Calculated properties

According to r²SCAN, Cu2GaAlO4 (space group #164) has a density of 5.74 g/cm³, an energy above competing phases of 11 meV/atom and a cohesive energy of 5.07 eV/atom.

At the r²SCAN level, Sr7LaIr4Ta4O24 (space group P1) shows a density of 8.57 g/cm³, an energy above competing phases of 75 meV/atom, a cohesive energy of 6.30 eV/atom and a states at Fermi level of 0.17 per eV per atom.

At the r²SCAN level, Ti7Al3B20 (space group P6/mmm) shows a density of 4.12 g/cm³, an energy above competing phases of 17 meV/atom, a cohesive energy of 6.36 eV/atom and a states at Fermi level of 0.14 per eV per atom.

At the r2SCAN+rVV10 level, tetragonal scheelite BiVO4 (space group #88) shows a density of 7.13 g/cm³, an energy above competing phases of -72 meV/atom and a cohesive energy of 5.32 eV/atom. Experiment gives BiVO4 (pucherite, Pbcn) a density of 6.63 g/cm³ (calculated from unit cell, X-ray).

At the r²SCAN level, Gd3AlS6 (space group #36) shows a density of 4.90 g/cm³, an energy above competing phases of -15 meV/atom and a cohesive energy of 5.44 eV/atom.

According to r2SCAN+rVV10, TlGeAsO6 (space group #149) has a density of 7.53 g/cm³, an energy above competing phases of -22 meV/atom and a cohesive energy of 4.37 eV/atom.

According to r2SCAN+rVV10, Cu2InBS4 (space group #82) has a density of 4.58 g/cm³, an energy above competing phases of 26 meV/atom and a cohesive energy of 4.21 eV/atom.

At the r²SCAN level, Cu3Ga (space group #59) shows a density of 8.93 g/cm³, an energy above competing phases of -3 meV/atom, a cohesive energy of 3.73 eV/atom and a states at Fermi level of 0.30 per eV per atom.